Simulation summary

r2SCAN predicts that Tb3Au3Sb4 in I-43d, #220 has an electron DOS effective mass of 0.46 m0, an effective DOS N_c (T = 300 K) of 7.8e+18 cm^-3, an energy separation to the next conduction band of 0.00 eV, a hole effective mass of 1.2 m0, a density-of-states mass m_d* for holes of 5.3 m0 and an effective density of states in the valence band at 300 K of 3.1e+20 cm^-3.
r2SCAN gives Li2Tl(CO3)(PO4) in P2_1/m, #11 an electron DOS effective mass of 0.79 m0, an effective DOS N_c (T = 300 K) of 1.8e+19 cm^-3, an energy separation to the next conduction band of 0.61 eV, a hole effective mass of 11 m0, a density-of-states mass m_d* for holes of 11 m0 and an effective density of states in the valence band at 300 K of 9.5e+20 cm^-3.
r2SCAN gives K4ThMo4O16 in I4_1/a, #88 an electron DOS effective mass of 2.5 m0, an effective DOS N_c (T = 300 K) of 1e+20 cm^-3, an energy separation to the next conduction band of 0.09 eV, a hole effective mass of 25 m0, a density-of-states mass m_d* for holes of 19 m0 and an effective density of states in the valence band at 300 K of 2e+21 cm^-3.
r2SCAN+U+rVV10 predicts that Cs2SrVCl6 in Fm-3m, #225 has an electron DOS effective mass of 3.5 m0, an effective DOS N_c (T = 300 K) of 1.7e+20 cm^-3, a spacing of the two lowest conduction bands in the spin channel of the CBM of 0.01 eV, a hole effective mass of 8.4 m0, a density-of-states mass m_d* for holes of 7.2 m0 and an effective density of states in the valence band at 300 K of 4.9e+20 cm^-3.
r2SCAN+rVV10 predicts that CsNa2Sb in Pmmn has an electron DOS effective mass of 0.16 m0, an effective DOS N_c (T = 300 K) of 1.7e+18 cm^-3, an energy separation to the next conduction band of 0.50 eV, a hole effective mass of 0.98 m0, a density-of-states mass m_d* for holes of 2.7 m0 and an effective density of states in the valence band at 300 K of 1.1e+20 cm^-3.
r2SCAN+U gives RbFe3P3O8F6 in C2/c, #15 an electron DOS effective mass of 13 m0, an effective DOS N_c (T = 300 K) of 1.2e+21 cm^-3, a spacing of the two lowest conduction bands in the spin channel of the CBM of 0.05 eV, a density-of-states mass m_d* for holes of 17 m0, an effective density of states in the valence band at 300 K of 1.7e+21 cm^-3 and a splitting between the top valence band and the next same-spin band of 0.18 eV.
r2SCAN gives Na4Sc3AlO8 in R-3m, #166 an electron DOS effective mass of 0.93 m0, an effective DOS N_c (T = 300 K) of 2.2e+19 cm^-3, an energy separation to the next conduction band of 0.32 eV, a hole effective mass of 1.9 m0, a density-of-states mass m_d* for holes of 4.3 m0 and an effective density of states in the valence band at 300 K of 2.3e+20 cm^-3.
r2SCAN+U predicts that Cs3Co2F9 in C2/c, #15 has an electron DOS effective mass of 22 m0, an effective DOS N_c (T = 300 K) of 2.6e+21 cm^-3, a spacing of the two lowest conduction bands in the spin channel of the CBM of 0.00 eV, a spin splitting between the conduction band edges of 4.61 eV, a hole effective mass of 46 m0 and a density-of-states mass m_d* for holes of 16 m0.
r2SCAN+rVV10 gives C10H8N4S in P3221 an electron DOS effective mass of 14 m0, an effective DOS N_c (T = 300 K) of 1.3e+21 cm^-3, an energy separation to the next conduction band of 0.00 eV, a hole effective mass of 23 m0, a density-of-states mass m_d* for holes of 12 m0 and an effective density of states in the valence band at 300 K of 1e+21 cm^-3.
r2SCAN predicts that lithium hexafluoroniobate (LiNbF6) in R-3, #148 has an electron DOS effective mass of 33 m0, an effective DOS N_c (T = 300 K) of 4.8e+21 cm^-3, an energy separation to the next conduction band of 0.00 eV, a hole effective mass of 14 m0, a density-of-states mass m_d* for holes of 28 m0 and an effective density of states in the valence band at 300 K of 3.8e+21 cm^-3.
r2SCAN+U gives Sr4NiO6 in R-3c, #167 an electron DOS effective mass of 7.4 m0, an effective DOS N_c (T = 300 K) of 5.1e+20 cm^-3, an energy separation to the next conduction band of 0.00 eV, a hole effective mass of 6.1 m0, a density-of-states mass m_d* for holes of 11 m0 and an effective density of states in the valence band at 300 K of 9e+20 cm^-3.
r2SCAN predicts that Tl4CaCd3F12 in Im-3m, #229 has an electron DOS effective mass of 0.91 m0, an effective DOS N_c (T = 300 K) of 2.2e+19 cm^-3, an energy separation to the next conduction band of 0.00 eV, a hole effective mass of 1.1 m0, a density-of-states mass m_d* for holes of 1.1 m0 and an effective density of states in the valence band at 300 K of 2.7e+19 cm^-3.
r2SCAN+rVV10 gives Ca2CdSbP in Cmc21 an electron DOS effective mass of 0.62 m0, an effective DOS N_c (T = 300 K) of 1.2e+19 cm^-3, an energy separation to the next conduction band of 0.78 eV, a hole effective mass of 0.26 m0, a density-of-states mass m_d* for holes of 0.31 m0 and an effective density of states in the valence band at 300 K of 4.3e+18 cm^-3.
r2SCAN gives K2Ga2As2O7 in Imm2 an electron DOS effective mass of 2.7 m0, an effective DOS N_c (T = 300 K) of 1.1e+20 cm^-3, an energy separation to the next conduction band of 0.88 eV, a hole effective mass of 2.2 m0, a density-of-states mass m_d* for holes of 7.3 m0 and an effective density of states in the valence band at 300 K of 4.9e+20 cm^-3.
r2SCAN+rVV10 predicts that CsBaP3 in C2/m, #12 has an electron DOS effective mass of 2.1 m0, an effective DOS N_c (T = 300 K) of 7.8e+19 cm^-3, an energy separation to the next conduction band of 0.24 eV, a hole effective mass of 3.4 m0, a density-of-states mass m_d* for holes of 7.2 m0 and an effective density of states in the valence band at 300 K of 4.8e+20 cm^-3.
r2SCAN predicts that AgHfF5 in Immm has an electron DOS effective mass of 0.65 m0, an effective DOS N_c (T = 300 K) of 1.3e+19 cm^-3, an energy separation to the next conduction band of 1.10 eV, a hole effective mass of 3.2 m0, a density-of-states mass m_d* for holes of 8.1 m0 and an effective density of states in the valence band at 300 K of 5.8e+20 cm^-3.
r2SCAN predicts that CaYAsS in R3m, #160 has an electron DOS effective mass of 0.88 m0, an effective DOS N_c (T = 300 K) of 2.1e+19 cm^-3, an energy separation to the next conduction band of 2.93 eV, a hole effective mass of 0.54 m0, a density-of-states mass m_d* for holes of 0.86 m0 and an effective density of states in the valence band at 300 K of 2e+19 cm^-3.
r2SCAN+U predicts that Na4Cr3VO8 in R-3m, #166 has an electron DOS effective mass of 8.4 m0, an effective DOS N_c (T = 300 K) of 6.1e+20 cm^-3, a spacing of the two lowest conduction bands in the spin channel of the CBM of 0.94 eV, a hole effective mass of 5.6 m0, a density-of-states mass m_d* for holes of 8.1 m0 and an effective density of states in the valence band at 300 K of 5.8e+20 cm^-3.
r2SCAN+rVV10 predicts that BaSr2PbCl8 in Pmmm has an electron DOS effective mass of 2.3 m0, an effective DOS N_c (T = 300 K) of 8.8e+19 cm^-3, an energy separation to the next conduction band of 0.22 eV, a hole effective mass of 2.4 m0, a density-of-states mass m_d* for holes of 3.9 m0 and an effective density of states in the valence band at 300 K of 2e+20 cm^-3.
r2SCAN predicts that CsLaMo2O8 in P-3m1, #164 has an electron DOS effective mass of 3.0 m0, an effective DOS N_c (T = 300 K) of 1.3e+20 cm^-3, an energy separation to the next conduction band of 0.00 eV, a hole effective mass of 5.7 m0, a density-of-states mass m_d* for holes of 13 m0 and an effective density of states in the valence band at 300 K of 1.1e+21 cm^-3.
r2SCAN gives Zr3Pd4Sb4 in I-42m, #121 an electron DOS effective mass of 1.1 m0, an effective DOS N_c (T = 300 K) of 2.8e+19 cm^-3, an energy separation to the next conduction band of 0.00 eV, a hole effective mass of 0.66 m0, a density-of-states mass m_d* for holes of 2.6 m0 and an effective density of states in the valence band at 300 K of 1.1e+20 cm^-3.
r2SCAN predicts that AgCuF5 in P-1 has an electron DOS effective mass of 11 m0, an effective DOS N_c (T = 300 K) of 9.4e+20 cm^-3, a spacing of the two lowest conduction bands in the spin channel of the CBM of 0.02 eV, a hole effective mass of 0.83 m0, a density-of-states mass m_d* for holes of 2.9 m0 and an effective density of states in the valence band at 300 K of 1.2e+20 cm^-3.
r2SCAN predicts that NaH2As3O9 in P-1, #2 has an electron DOS effective mass of 0.54 m0, an effective DOS N_c (T = 300 K) of 1e+19 cm^-3, an energy separation to the next conduction band of 1.53 eV, a density-of-states mass m_d* for holes of 28 m0, an effective density of states in the valence band at 300 K of 3.7e+21 cm^-3 and a valence-band separation E_v1 − E_v2 of 0.00 eV.
r2SCAN+rVV10 gives BaSrAuSb in F-43m, #216 an electron DOS effective mass of 1.0 m0, an effective DOS N_c (T = 300 K) of 2.6e+19 cm^-3, an energy separation to the next conduction band of 0.83 eV, a hole effective mass of 0.28 m0, a density-of-states mass m_d* for holes of 1.5 m0 and an effective density of states in the valence band at 300 K of 4.7e+19 cm^-3.